First-principles data

F diffusion in Mo toward the stepped (321) surface, 1.8 fluorine atoms per square nanometer, reaching the best surface site from the best buried site no deeper than 2.15 Å by BEEF-vdW + harmonic transition-state theory on rescaled rev-vdW-DF2 geometries and vibrations (remark: not checked against measurements; a host atom moved far off its site) => base-10 logarithm of the rate constant in s⁻¹ at 200 °C 8.9, base-10 logarithm of the rate constant in s⁻¹ at 300 °C 9.5, base-10 logarithm of the rate constant in s⁻¹ at 400 °C 10.0
Pd₂Si in P6̄2m, random vacancies on the Si sublattice, 10% of Si sites, equivalent to 3.2 per 100 total lattice sites by PBEsol (remark: part may come from the host's own distortion; many defects may have changed form on relaxing) => r.m.s. atomic displacement √⟨u²⟩ relative to the lattice sites 0.23 Å, largest principal strain against the perfect crystal at equal volume (in any cell, uncertain by up to 2 points) 1.8 %